The etch step (*O)2SiF2 + HCl(g) → (*O)SiClF2 + *OH (HCl breaking the Si-O back bond; once the site has reacted with 1 HF) on amorphous SiO2 with a surface F coverage of 4.1 nm⁻² (Si site with initial bond lengths Si-F 1.56, 1.57 Å and Si-O 1.60, 1.60 Å, breaking the 1.60 Å bond, 1.45 nm² cell) was studied in r2SCAN+rVV10 (remark: one patch of a glass that a learned potential made; one site of one small amorphous model; the surface is metastable, as it has a lower form), where its Si–Cl distance of the newly created bond at the product geometry equals 2.01 Å and its O–H distance of the newly created bond at the product geometry equals 0.96 Å.